DFT results

## P hopping along Si²⁺-O-Si²⁺ at a Si(001)/SiO2 interface, model B (across 8: Si-O-Si 138°)
hybrid DFT (HSE06) results
ΔE_f referenced to the same atom in the Si crystal: 2.35 eV

## a Σ5(310) grain boundary in Mo with C in hole 1 and O in hole 2 and C for its tight atom
PET-MAD (a learned potential) results
grain boundary segregation energy per defect: -1.82 eV
grain-boundary free volume: 1.48 Å